Computed values

Calculations on Y on Zr's site in ZrSiO4 in I41/amd (charge -1, atom: O with 1 Si at 1.61 Å, 1 Zr at 2.19 Å and 1 Y at 2.23 Å, 2.2 Å from the defect) with r2SCAN ΔSCF (remark: such values missed their lab check) yield an O 1s core-level shift relative to the perfect crystal of -0.59 eV, an O 1s BE shift due to initial-state effects, relative to the perfect lattice of -0.72 eV and a final-state contribution to the O 1s core-level shift relative to the perfect crystal of 0.13 eV. Calculations on an O atom (bonded to 2 Si at 1.69 to 1.74 Å, 1 Hf at 2.58 Å and 1 Zr at 2.61 Å; 3.3 Å from the defect's centre; 0.3 Å into the amorphous SiO2 from the interface) at an O vacancy with added Cl (charge +3; 0.5 Å into the amorphous SiO2 from the interface) in a stack of orthorhombic Hf0.5Zr0.5O2(100) on amorphous SiO2 with PBEsol ΔSCF on HSE06 geometries (remark: atoms' shifts narrowly missed their lab check; one small model of the interface; the alloy is an ordered stand-in) yield an O 1s binding energy shift with respect to the same atom without the defect of 0.51 eV, an O 1s binding-energy shift excluding final-state screening, vs. the same atom with no defect of 0.64 eV and a final-state contribution to the O 1s core-level shift relative to the same atom without the defect of -0.13 eV. Calculations on an O atom (neighbours Zn at 1.91 Å (which has 4 O), Zn at 1.95 Å (3 O), Zn at 2.04 Å (4 O), Zn at 2.07 Å (4 O); 2.75 Å from the defect) at an O vacancy with one H 2.2 Å away (charge -1; as H on metal; the missing O was bonded to 2 Ga and 2 Zn; the metals nearest to the vacant site are Ga at 1.4 Å, Ga at 1.6 Å, Zn at 2.1 Å, Zn at 2.6 Å and Zn at 2.7 Å) in amorphous Ga-Zn oxide (Ga:Zn = 1:1) with HSE06 ΔSCF on r2SCAN geometries (remark: not checked against measurements; a learned potential made the glass; metals trap two of the electrons; without the cell's charged background, about 0.2 eV higher per unit of positive charge) yield an O 1s BE shift vs. mean O BE of the defect-free film of -0.77 eV. Calculations on a barium–nitrogen defect pair (Ba(Hf)–N(O)) in monoclinic hafnium oxide (charge +3, on the O site with 3 Hf at 2.04 to 2.14 Å, atom: O with 1 N at 1.26 Å, 2 Hf at 2.21 to 2.66 Å and 1 Ba at 2.50 Å, 1.3 Å from the defect) with PBEsol ΔSCF on r2SCAN geometries (remark: such values missed their lab check; less sure, as charge may have moved towards the hole) yield a ΔEB(O 1s) relative to the same site in the perfect lattice of 4.27 eV and an O 1s BE shift referenced to the mean over O sites in the pristine host of 4.03 eV. Calculations on a hydroxyl's O at interstitial H (charge -1; with two electrons trapped on metals) in amorphous 2:1:2 indium-gallium-zinc oxide with LAK ΔSCF on r2SCAN geometries (remark: a learned potential made the glass; without the cell's charged background, about 0.2 eV higher per unit of positive charge; most sites may ionize in a larger cell; some sites aren't minima in HSE06; most sites include a lasting rearrangement of the glass; most sites are probably less stable than at charge +1) yield an average O 1s BE shift for the 6 sites with 1 In and 2 Zn nearest neighbors (vs. the O mean in the defect-free film) of 1.11 eV. Calculations on an O atom (bonded to 2 Si at 1.62 to 1.65 Å with an angle of 122°; 2.3 Å from the defect's centre; 3.0 Å into the amorphous SiO2 from the interface at the Si face (0001) of 4H-SiC) at a Si dangling bond (backed by three O) with added Cl (charge 0; 5.0 Å into the amorphous SiO2 from the interface at the Si face (0001) of 4H-SiC) in a stack of SiO2 on the (0001) and (000-1) surfaces of 4H-SiC with PBEsol ΔSCF on HSE06 geometries (remark: atoms' shifts narrowly missed their lab check; one small model of the interface) yield an O 1s chemical shift from the average binding energy in the bulk-like region of the amorphous SiO2 in the absence of the defect of -0.03 eV, an O 1s core-level shift in the initial-state approximation, relative to the average for atoms inside the amorphous SiO2 in the absence of the defect of 0.25 eV and an O 1s CLS, screening part (ref. mean line inside defect-free a-SiO2) of -0.28 eV. Calculations on an O atom (bonded to 2 Si at 1.62 to 1.65 Å with an angle of 168°; 4.4 Å from the defect's centre; 0.5 Å into the amorphous Si4O5N2 from the interface) at an O vacancy with added H (charge 0; spin moment 1 μB; 0.3 Å into the amorphous Si4O5N2 from the interface) in a stack of (001)Si/Si4O5N2 structure with r2SCAN ΔSCF on HSE06 geometries (remark: atoms' shifts narrowly missed their lab check; one small model of the interface; the mean of any spin-split line) yield an O 1s binding energy shift with respect to the same atom without the defect of -0.03 eV. With HSE06 ΔSCF, we obtain for an O atom (bonded to 2 Ge at 1.73 to 1.80 Å with an angle of 140°; 3.7 Å from the defect's centre; 1.8 Å into the amorphous GeO2 from the interface) at a Ge dangling bond (backed by three Ge) (charge -1; 0.6 Å into the Ge from the interface) in a stack of (001)Ge/GeO2 structure (remark: atoms' shifts narrowly missed their lab check; one small model of the interface) an O 1s chemical shift from the average binding energy in the bulk-like region of the amorphous GeO2 in the absence of the defect of -1.13 eV. With r2SCAN ΔSCF on r2SCAN+rVV10 geometries, we obtain for an O atom (bonded to C and Hf, and to Ru of the surface; one of 3 alike) of intact adsorbed Hf(OiPr)4 on clean Ru(0001) surface (coverage = 0.63/nm2) (remark: not checked against measurements) a core-level O 1s binding-energy shift (relative to O bonded to C and Hf in gaseous Hf(OiPr)4, after adding the adsorbate-free surface's work function) of -0.42 eV, an initial-state part of the O 1s shift (relative to O bonded to C and Hf in gaseous Hf(OiPr)4, after adding the adsorbate-free surface's work function) of 1.94 eV and a final-state (screening) part of the O 1s shift (relative to O bonded to C and Hf in gaseous Hf(OiPr)4, after adding the adsorbate-free surface's work function) of -2.36 eV. Calculations on an O atom (neighbours Ga at 1.88 Å (which has 4 O), In at 2.18 Å (5 O), In at 2.19 Å (6 O), In at 2.22 Å (5 O); 3.11 Å from the defect) at interstitial H (charge -1; as H on metal; nearest metals In at 1.9 Å, In at 2.3 Å, Ga at 3.0 Å, Ga at 3.1 Å and In at 3.2 Å) in non-crystalline In-Ga oxide of metal composition In:Ga = 2:1 with HSE06 ΔSCF on r2SCAN geometries (remark: not checked against measurements; a learned potential made the glass; usually not the lowest form at this charge; without the cell's charged background, about 0.2 eV higher per unit of positive charge) yield an O 1s BE shift vs. mean O BE of the defect-free film of 0.51 eV. With PBEsol ΔSCF on r2SCAN geometries, we obtain for yttrium-site nickel in cubic yttrium oxide in Ia-3, #206 (charge +1, on the Y site with 6 O at 2.28 Å, atom: O with 1 Ni at 1.99 Å and 3 Y at 2.33 to 2.36 Å, 2.0 Å from the defect) (remark: such values missed their lab check) an O 1s core-level shift relative to the perfect crystal of 0.19 eV. Calculations on an O atom (bonded to Mo, and to Pt of the surface) of intact adsorbed MoO2Cl2 on clean Pt(111) surface (coverage = 0.94/nm2) with RPBE ΔSCF on r2SCAN+rVV10 geometries (remark: not checked against measurements; partly dissociated, with a bond stretched by over 18%) yield a ΔBE(O 1s) vs. O bonded to Mo in MoO2Cl2(g) (adsorbate-free surface work function Φ added) of -2.89 eV. Calculations on an O atom (in C5MoO5; bonded to C, and to Ni of the surface; one of 2 alike) of reacted Mo(CO)6 (split into C5MoO5 (on Ni) and CO (on Ni)) on clean Ni(111) surface (coverage = 1.20/nm2) with PBEsol ΔSCF on r2SCAN+rVV10 geometries (remark: not checked against measurements; other products may be lower) yield a core-level shift (CLS) of O 1s, after addition of the surface's pre-adsorption work function, with respect to O bound to C in the free hexacarbonylmolybdenum(0) molecule of -3.43 eV. With r2SCAN ΔSCF on HSE06 geometries, we obtain for an O atom (bonded to 2 Si at 1.62 to 1.69 Å with an angle of 154°; 2.2 Å from the defect's centre; 1.9 Å into the Si from the interface) at a Si vacancy (charge -1; spin moment 1 μB; 2.1 Å into the Si from the interface) in a stack of SiO2/Si(001) at 1.5% biaxial tensile strain (remark: atoms' shifts narrowly missed their lab check; one small model of the interface; the mean of any spin-split line; atoms move off their sites; includes this model's interface dipole) an O 1s chemical shift from the average binding energy in the bulk-like region of the amorphous SiO2 in the absence of the defect of -2.41 eV. Calculations on an O atom (in C2CoNO3; bonded to C; one of 2 alike) of the adsorbed product of the step Co(CO)3(NO) → Co(CO)2(NO)* + CO on β-Si3N4 (0001) with surface densities of 6.0 nm⁻² for NH2 and 6.0 nm⁻² for NH (coverage = 0.67/nm2) with HSE06 ΔSCF on r2SCAN+rVV10 geometries (remark: not checked against measurements; the product may have lower forms; less sure, as electrons probably drifted into a level that the hole pulls down) yield an O 1s binding energy shift relative to O bonded to C in gas-phase Co(CO)3(NO) of -2.68 eV. Calculations on an O atom (neighbours Ga at 1.98 Å (which has 5 O), In at 2.11 Å (5 O), In at 2.20 Å (6 O), In at 2.32 Å (6 O)) in amorphous 2:1:1 indium-gallium-zinc oxide (pristine structure from quench run 8) with LAK ΔSCF on r2SCAN geometries (remark: not checked against measurements; a learned potential made the glass) yield an O 1s BE shift vs. mean O BE of the defect-free film of 0.06 eV. With PBEsol ΔSCF on r2SCAN geometries, we obtain for an O atom (bonded to 4 Al at 1.79 to 2.27 Å; 3.5 Å from the defect's centre; 3.5 Å into the amorphous Al2O3 from the electrode's outer plane) at N on O's site (1.0 Å outside the electrode's outer plane) in a stack of amorphous Al2O3 layer between (110)-oriented molybdenum electrodes with an additional 6.2 oxygen atoms per square nanometre (remark: atoms' shifts narrowly missed their lab check; one small model of the interface; the stack has a lower, rebuilt form; includes a wider rearrangement of the stack; atoms move off their sites) an O 1s binding energy shift with respect to the same atom without the defect of -0.23 eV, an O 1s binding-energy shift excluding final-state screening, vs. the same atom with no defect of -0.29 eV and a final-state contribution to the O 1s core-level shift relative to the same atom without the defect of 0.06 eV. Calculations on an O atom (neighbours Ga at 1.96 Å (which has 4 O), In at 2.07 Å (5 O), In at 2.08 Å (5 O); 3.62 Å from the defect) at interstitial H (charge -1; as H on metal; nearest metals Ga at 1.7 Å, In at 2.3 Å, Ga at 2.9 Å, Ga at 3.2 Å and In at 3.3 Å) in non-crystalline In-Ga oxide of metal composition In:Ga = 3:1 with r2SCAN ΔSCF (remark: not checked against measurements; a learned potential made the glass; usually not the lowest form at this charge; without the cell's charged background, about 0.2 eV higher per unit of positive charge) yield an O 1s BE shift vs. mean O BE of the defect-free film of -0.58 eV. With r2SCAN ΔSCF, we obtain for an O atom (bonded to 3 Hf at 1.99 to 2.16 Å; 2.7 Å from the defect's centre; 4.4 Å into the monoclinic HfO2(010) from the electrode's outer plane) at H on O's site (1.7 Å into the monoclinic HfO2(010) from the electrode's outer plane) in a stack of monoclinic HfO2(010) sandwiched between Pt(111) electrodes (remark: atoms' shifts narrowly missed their lab check; one small model of the interface; the shift's zero is unsure by a few tenths of an eV) a ΔEB(O 1s) with respect to the mean EB 3 to 5.5 Å from the metal in monoclinic HfO2(010) without the defect of 0.00 eV. Calculations on a vacancy of O next to interstitial H in cubic Sc2O3 in Ia-3 (charge -1, atom: O with 4 Sc at 2.02 to 2.12 Å, 2.3 Å from the defect) with HSE06 ΔSCF on r2SCAN geometries (remark: such values missed their lab check) yield an O 1s core-level shift relative to the perfect crystal of -0.45 eV. With HSE06 ΔSCF on r2SCAN geometries, we obtain for an O atom (neighbours Ga at 1.89 Å (which has 5 O), In at 2.06 Å (5 O), In at 2.20 Å (5 O); 2.24 Å from the defect) at an O vacancy holding one H (charge -1; as H on metal; the missing O was bonded to 2 In and 1 Ga; nearest metals Ga at 1.9 Å, In at 2.3 Å, In at 2.3 Å, In at 3.3 Å and In at 3.5 Å) in amorphous 3:2:1 indium-gallium-zinc oxide (remark: not checked against measurements; a learned potential made the glass; it may ionize in a larger cell; metals trap two of the electrons, and in HSE06 such forms are almost never as stable as charge +1; without the cell's charged background, about 0.2 eV higher per unit of positive charge) an O 1s BE shift vs. mean O BE of the defect-free film of -0.47 eV. Calculations on an O atom (bonded to 4 La at 2.37 to 2.52 Å; 2.7 Å from the defect's centre; 3.1 Å into the amorphous La2O3 from the interface) at an O vacancy (charge +1; spin moment 1 μB; 3.5 Å into the amorphous La2O3 from the interface) in a stack of La2O3 on HfO2 (both amorphous) with PBEsol ΔSCF on HSE06 geometries (remark: atoms' shifts narrowly missed their lab check; one small model of the interface; the mean of any spin-split line) yield an O 1s chemical shift from the average binding energy in the bulk-like region of the amorphous La2O3 in the absence of the defect of 0.24 eV. Calculations on an O atom (bonded to C, and to Cu of the surface; accepting an H bond from O) of intact adsorbed 2,2,6,6-tetramethyl-3,5-heptanedione (enol) on clean Cu(111) surface (coverage = 0.67/nm2) with r2SCAN ΔSCF on r2SCAN+rVV10 geometries (remark: not checked against measurements) yield a core-level O 1s binding-energy shift (relative to O bonded to C in gaseous Hthd, after adding the adsorbate-free surface's work function) of -0.76 eV, an initial-state part of the O 1s shift (relative to O bonded to C in gaseous Hthd, after adding the adsorbate-free surface's work function) of 1.49 eV and a final-state (screening) part of the O 1s shift (relative to O bonded to C in gaseous Hthd, after adding the adsorbate-free surface's work function) of -2.25 eV. With HSE06 ΔSCF, we obtain for an O atom (bonded to 3 Al at 1.73 to 1.89 Å; 3.0 Å from the defect's centre; 3.8 Å into the amorphous Al2O3 from the interface) at an O vacancy with 2 N in place of 2 O beside it (charge +3; spin moment 1 μB; 0.8 Å into the amorphous Al2O3 from the interface) in a stack of amorphous Al2O3 on amorphous InGaZn4O7 (remark: atoms' shifts narrowly missed their lab check; one small model of the interface; the mean of any spin-split line; includes a wider rearrangement of the stack; atoms move off their sites) an O 1s binding energy shift with respect to the same atom without the defect of 1.52 eV.